Computed values

With HSE06, we obtain for W-site Ru paired with a neighbouring S vacancy in free-standing ML 2H-WS2 (remark: a hybrid suits the metal reservoir poorly; a lower bound, as the guest's own compounds aren't counted; not checked against measurements) an E^f[D^0] at the W-rich limit, with hcp Ru as the Ru reservoir of 2.75 eV and an E^f[D^0] at the S-rich limit, with hcp Ru as the Ru reservoir of 1.38 eV.

Calculations on Sc on Mo's site in free-standing monolayer 2H-MoS2 with rev-vdW-DF2 (remark: not checked against measurements) yield an E^f[D^0] with hcp Sc and bcc Mo as reservoirs of 0.53 eV.

Calculations on Mo-site Re paired with a neighbouring Se vacancy in free-standing ML 2H-MoSe2 with rev-vdW-DF2 (remark: a lower bound, as the guest's own compounds aren't counted; not checked against measurements) yield an E^f[D^0] at the Mo-rich limit, with hcp Re as the Re reservoir of 2.89 eV and an E^f[D^0] at the Se-rich limit, with hcp Re as the Re reservoir of 1.97 eV.

Calculations on Mn-doped 2H-WSe2 monolayer (free-standing) with Mn replacing W and a neighbouring adsorbed H atom with r²SCAN+rVV10 (remark: the same atoms are lower as another defect; a lower bound, as the guest's own compounds aren't counted; not checked against measurements) yield a formation energy when neutral (W-rich, with Mn from α-Mn and H from H2 gas) of 1.89 eV and a formation energy when neutral (Se-rich, with Mn from α-Mn and H from H2 gas) of 0.27 eV.

Calculations on germanium atom replacing indium in a free-standing InSe monolayer with r²SCAN+rVV10 (remark: a lower bound, as the guest's own compounds aren't counted; not checked against measurements) yield a neutral dopant formation energy in In-rich conditions with diamond-structure Ge as the dopant reference of 1.82 eV and a neutral dopant formation energy in Se-rich conditions with diamond-structure Ge as the dopant reference of 0.62 eV.

With r²SCAN+rVV10, we obtain for substitutional defect (OH)_Te in an unsupported 2H-MoTe2 monolayer (remark: the same atoms are lower as another defect; not checked against measurements) a formation energy when neutral (from O2 gas, H2 gas and solid Te) of -1.12 eV.

With HSE06, we obtain for Cl_N defect in a freestanding h-BN monolayer (remark: depends on the cell's size; not checked against measurements) a formation energy when neutral (from Cl2 gas and N2 gas) of 4.73 eV.